Computed values

## Pt (R3̄m, #166), -1% biaxial strain in the (0001) plane
MEAM (force field) results
E_strain: 3.507 meV/atom
⟨σ∥⟩ (tension positive): -3.811 GPa

## BaAgN (C2/c), +1.2% uniaxial strain along [010]
PBEsol results
E_strain: 0.535 meV/atom
axial stress under uniaxial loading (tensile positive): 0.705 GPa

## antifluorite Mg₂Ge (Fm3̄m, #225), +2% biaxial strain in the (111) plane
optB88-vdW results
E_strain: 6.448 meV/atom
⟨σ∥⟩ (tension positive): 2.317 GPa

## CrNi₆Sb (P4/mmm, #123), -0.8% uniaxial strain along [110]
MACE-MPA-0 (machine-learned potential) results
E_strain: 0.526 meV/atom
axial stress under uniaxial loading (tensile positive): -1.762 GPa

## KNbO3 (P4mm), +2% biaxial strain in the (110) plane, other dimensions held
r2SCAN results
E_strain: 8.725 meV/atom
⟨σ∥⟩ (tension positive): 5.512 GPa

## Ba₂La₂Cu₂Se₃S₃ (Pm, #6), +4.5% biaxial strain in the (001) plane
PBEsol results
E_strain: 31.36 meV/atom
⟨σ∥⟩ (tension positive): 3.798 GPa

## La₂Sc₂HfZrPt₄ (C222, #21), +2.25% shear strain between [100] and [001]
PET-MAD-S 1.6 (machine-learned potential) results
E_strain: 1.326 meV/atom
σ_shear: 0.780 GPa

## AuIn (Pnma, #62), +3.6% uniaxial strain along [100], other dimensions held
PBEsol results
remark: doubtful
E_strain: 9.369 meV/atom

## SrSn2Se3 (Immm), +2.4% uniaxial strain along [010]
r2SCAN results
E_strain: 5.512 meV/atom
axial stress under uniaxial loading (tensile positive): 2.492 GPa

## Cs₂RuCl₅Br (I4mm, #107), -0.75% uniaxial strain along [100]
PET-OMat-S (machine-learned potential) results
E_strain: 0.077 meV/atom
axial stress under uniaxial loading (tensile positive): -0.112 GPa

## MoGe₂ (P6₂22, #180), -1.5% biaxial strain in the (0001) plane
r2SCAN+D3(BJ)-ATM results
E_strain: 7.210 meV/atom
⟨σ∥⟩ (tension positive): -5.347 GPa

## PdSiTe (Pca2₁, #29), +3% biaxial strain in the (100) plane, other dimensions held
PBEsol results
E_strain: 26.26 meV/atom
⟨σ∥⟩ (tension positive): 6.531 GPa